DFT results

formula, system, method, remark, result
hydroxylated α-Al2O3(1-102) surface with 4.1 terminal and 4.1 bridging OH groups per nm², "C atom (bonded to 3 H and C; 1.6 Å above the adsorbate-free surface's top heavy atom) of intact adsorbed acetylacetone (enol), surface coverage 0.82 nm⁻²", PBEsol ΔSCF on r2SCAN+rVV10 geometries, "not checked against measurements; at best metastable, as a reacted form is lower", C 1s chemical shift ΔE_b against C with 3 H and one C as neighbours (the heavy one at 1.49 Å) in acetylacetone vapour -1.14 eV
pristine (0001) facet of β-phase Si3N4, "C atom (in C5MoO5; bonded to O and Mo; one of 3 alike) of reacted Mo(CO)6 (split into C5MoO5 (on N and Si) and CO (on N and Si)), surface coverage 0.67 nm⁻²", HSE06 ΔSCF on r2SCAN+rVV10 geometries, "not checked against measurements; the surface is metastable, as it has a lower form; other products may be lower", core-electron binding-energy shift of C 1s relative to C bonded to O and Mo in molybdenum hexacarbonyl vapour -1.31 eV
SiO2 on 4H-SiC(0001) and (000-1) (model 4), C atom (bonded to 1 N at 1.43 Å and 3 C at 1.64 to 1.69 Å; bonded to the added N; 0.9 Å into the 4H-SiC from the interface at the Si face (0001) of 4H-SiC) at a regular C-C bond with added NH (charge 0; 0.1 Å into the 4H-SiC from the interface at the Si face (0001) of 4H-SiC) in a stack, PBEsol ΔSCF on HSE06 geometries, "atoms' shifts narrowly missed their lab check; one small model of the interface; a bond of the stack has broken; the named bond stays whole, and another breaks", C 1s core-level shift (CLS) referenced to the average binding energy inside the 4H-SiC with the defect absent 3.44 eV; initial-state C 1s CLS vs. the mean line of the defect-free 4H-SiC interior 3.09 eV; C 1s final-state shift with respect to the mean line in the interior of pristine 4H-SiC 0.35 eV
clean monoclinic HfO2(001) surface, "C atom (bonded to 3 H and Al; C-Al 1.95 Å) of intact adsorbed AlMe3, surface coverage 0.95 nm⁻²", HSE06 ΔSCF on r2SCAN+rVV10 geometries, "not checked against measurements; the surface is metastable, as it has a lower form; at best metastable, as a reacted form is lower", C 1s core-level shift (CLS) referenced to C coordinated by 3 H and Al in the free AlMe3 molecule -0.98 eV
(101)-oriented α-cristobalite SiO2 with a single-silanol surface concentration of 4.9 × 10¹⁴ cm⁻², "C atom (in CH2Zn; bonded to 2 H and Zn) of the adsorbed product of the step O-ZnMe* + H → O-Zn(CH2)* + H2 (earlier: ZnMe2 binds at O-H and loses Me as CH4), surface coverage 0.61 nm⁻²", HSE06 ΔSCF on r2SCAN+rVV10 geometries, "not checked against measurements; the product may have lower forms; less sure, as electrons probably drifted into a level that the hole pulls down; about the mean of a spin-split line", core-level C 1s binding-energy shift (relative to C bonded to 3 H and Zn in gaseous ZnMe2) 0.62 eV